{"formula": "RbMg2AsSe", "sg": "I-4m2, no. 119", "xc": "HSE06", "calculated minimum vertical band gap [eV]": 1.421}
{"formula": "CoNi3Si8", "sg": "R-3m, no. 166", "case": "uniaxial [100] strain of -2%", "xc": "LDA", "average transverse strain [%]": 0.637}
{"formula": "Ti2TaAl3", "sg": "Pmmm", "xc": "PBE", "near-Fermi-level density of states (DOS, window half-width ≈ 0.2 eV) [states/eV per atom]": 0.634}
{"formula": "TiNiAl2", "sg": "Pmc21, no. 26", "xc": "PBEsol", "longest Al–X distance (X = first-shell neighbor) [Å]": 2.933}
{"formula": "collinsite (Ca2MgH4P2O10)", "case": "biaxial ε∥ = -1%, (001) plane", "xc": "vdW-DF-C09", "hole eff. mass (directional harmonic avg.) [m_e]": 2.886}
{"formula": "ScGaMgO4", "sg": "R3m, no. 160", "xc": "SevenNet-0 (machine-learned potential)", "remark": "without LO-TO splitting", "top zone-centre optical mode [cm-1]": 642}
{"formula": "Pb5C3Ge2", "sg": "P3m1, no. 156", "case": "under 0.5 GPa pressure", "xc": "r2SCAN", "lattice parameter along the a axis [Å]": 3.758, "lattice parameter c [Å]": 19.26, "mass per unit volume [g/cm3]": 8.582, "mean NN distance [Å]": 2.442, "smallest first-neighbour distance of lead [Å]": 2.278, "volumetric change [%]": -1.622}
{"formula": "Ba2Ti2N3F3", "sg": "Cm", "case": "+0.8% biaxial strain in the (010) plane", "xc": "PBE", "near-Fermi-level density of states (DOS, window half-width ≈ 0.2 eV) [states/eV per atom]": 0.257, "total energy per atom referenced to zero strain [meV per atom]": 0.720, "average in-plane stress (σxx + σyy)/2 (tensile > 0) [GPa]": 1.056}
{"formula": "NaCl-type yttrium arsenide", "case": "uniaxial [001] strain of -0.75%", "xc": "PBE", "lowest Γ-point phonon frequency excluding acoustic modes (imaginary reported as negative) [cm-1]": 175.6}
{"formula": "Ti2Pt3Se10", "sg": "P-3m1, no. 164", "case": "biaxial ε∥ = +2.4%, (0001) plane", "xc": "PBE+D3(BJ)", "total energy per atom referenced to zero strain [meV per atom]": 11.37, "average in-plane stress (σxx + σyy)/2 (tensile > 0) [GPa]": 3.643}
{"formula": "In2TeS", "sg": "R-3m, no. 166", "xc": "WC", "remark": "doubtful: it includes the strain energy of another functional's geometry", "formation energy from the elements [eV per atom]": -0.33}
{"formula": "rock-salt HfN", "sg": "Fm-3m", "xc": "r²SCAN+rVV10", "near-Fermi-level density of states (DOS, window half-width ≈ 0.4 eV) [states/eV per atom]": 0.277}